Computed values

ordered Ba0.5Sr0.5Al4 in Cmmm by DFT-PBE -> lowest optical phonon at the zone centre (negative if imaginary) 64.45 cm⁻¹
Al6PAs2Sb3 in Pm by RPBE -> computed band gap 0.70 eV
In2O3 in C2/m, +1% biaxial strain in the (100) plane by r2SCAN+D4 -> electron effective mass 0.18 m_e [measured: unstrained In2O3 (cubic, Ia-3): electron mass = 0.3 m_e]
In2Ga2SeTe3 in Pmm2 by DFT-PBEsol -> density of states within about 0.2 eV of the Fermi level 0.399 states/eV per atom
Zr3TaAl2C2 in P3m1, +1.5% uniaxial strain along [0001], other dimensions held by CHGNet 0.3.0 (machine-learned potential) -> energy relative to the unstrained cell 1.829 meV/atom, uniaxial stress, positive in tension 2.127 GPa
WS3 in Pm-3m, +2.4% biaxial strain in the (111) plane, other dimensions held by optB88-vdW (remark: doubtful) -> lowest optical phonon at the zone centre (negative if imaginary) -93.36 cm⁻¹
ZrTaNb2N4 in P3m1 by DFT-PBE -> density of states within about 0.2 eV of the Fermi level 0.214 states/eV per atom
cubic perovskite NaNbO3 by DFT-r2SCAN -> bulk modulus 199 GPa [measured: NaNbO3 (Pbcm): bulk modulus = 157.5 GPa (298 K)]
CsRbYTlCl6 in F-43m, on the lattice of CsRbScTlCl6 by PBE0 -> computed smallest direct gap 5.244 eV
Co4NiSi10 in Immm, at 2 GPa by DFT-PBEsol -> density of states within about 0.4 eV of the Fermi level 0.287 states/eV per atom
CSiO4 in F-43m by DFT-PBEsol -> electron effective mass 0.63 m_e
CSi9 in Cm, -3.6% uniaxial strain along [001], other dimensions held by DFT-r2SCAN (remark: doubtful) -> density of states within about 0.2 eV of the Fermi level 0.025 states/eV per atom
cuprite Cu2O, +2% biaxial strain in the (111) plane by PET-MAD-S 1.6 (machine-learned potential) -> energy relative to the unstrained cell 1.682 meV/atom, mean in-plane stress, positive in tension 1.148 GPa
wurtzite BeO in P63mc, +2.4% biaxial strain in the (10-10) plane, other dimensions held by DFT-PBEsol -> energy relative to the unstrained cell 12.28 meV/atom, mean in-plane stress, positive in tension 11.83 GPa
PrAuPb in P63/mmc, on the lattice of PrAuSn by DFT-PBE -> density of states within about 0.2 eV of the Fermi level 1.973 states/eV per atom, spin polarisation near the Fermi level 78.76 %, largest spin moment on one atom 2.083 μB
AuGaO3 in C2/c by DFT (LDA) -> computed band gap 1.24 eV
Mo3IrO8 in R-3, -1.6% biaxial strain in the (0001) plane by DFT-r2SCAN -> magnetic moment 0.42 μB/atom
ordered Sc0.6In0.4N in R-3m, -2% uniaxial strain along [0001] by PET-OMAD-S+D3(BJ) (machine-learned potential) -> volume 11.3 Å³/atom
FeI2 in P-3m1 by LDA (VWN) -> density of states within about 0.4 eV of the Fermi level 1.191 states/eV per atom, largest spin moment on one atom 3.390 μB [measured: ordered moment = 3.7 μB (CdI2 type, for Fe)]
GaAlPSb in R3m, -3% biaxial strain in the (10-10) plane by PET-OMat-S (machine-learned potential) -> lowest optical phonon at the zone centre (negative if imaginary) 55.94 cm⁻¹
WReS4 in P-6m2, at 1 GPa by rVV10 (remark: doubtful: the cells may be in different spin or electronic states, so their differences needn't come from the stated change) -> density of states within about 0.2 eV of the Fermi level 0.533 states/eV per atom
Li2HgBi in F-43m by PET-OMat-S (machine-learned potential) (remark: doubtful: the cell is unstable against strain in DFT) -> elastic constant C11 22.52 GPa, elastic constant C12 40.22 GPa, elastic constant C44 -7.59 GPa
CeAlSn in I41md by DFT-PBEsol -> volume 24.9 Å³/atom
HgF2 in P42/mnm by GW (G0W0 from PBE) -> computed band gap 3.31 eV